DFT results

Crystal  Space group  System  Functional  Remark  Surface energy [J/m²]
face-centered cubic ruthenium  -  (110)-oriented surface, 5.4 Å thick  GGA-PBE  -  2.80
InLiO  P4/mmm  (110)-oriented surface, 10.4 Å thick  MACE-MPA-0 (machine-learned potential)  -  0.57
CaHCl  P63/mmc  (11-20) surface, 7.7 Å film  PBE+D3(BJ)  doubtful: it includes the strain energy of another functional's geometry  0.69
full-Heusler LiPd<sub>2</sub>Ge  -  (110)-oriented surface, 6.4 Å thick  r²SCAN  -  0.93
TiAu<sub>4</sub>  I4/m  (110)-oriented surface, 9.1 Å thick  LDA  -  1.67
MgCdZnO3  Cm  (010) surface, 8.3 Å film  GGA-PBEsol  -  1.05
BaCdPF  P4/nmm  (100)-oriented surface, 13.1 Å thick  PW91  doubtful: it includes the strain energy of another functional's geometry  0.60
PtCu3  Pm-3m  (111) surface, 4.3 Å film  GGA-PBE  -  1.43
TaB  Fm-3m  (001) surface, 18.4 Å film  GGA-PBEsol  doubtful: it includes the strain energy of another functional's geometry  2.49
Cu<sub>4</sub>Al<sub>3</sub>  C2/m  (100)-oriented surface, 12.7 Å thick  r²SCAN  doubtful: it includes the strain energy of another functional's geometry  1.50
ordered NbAs<sub>1.5</sub>P<sub>0.5</sub>  Cm  (010)-oriented surface, 10.0 Å thick  GGA-PBEsol  -  1.83
wurtzite mercury sulfide  -  (10-10)-oriented surface, 3.6 Å thick  PET-OMat-S (machine-learned potential)  -  0.10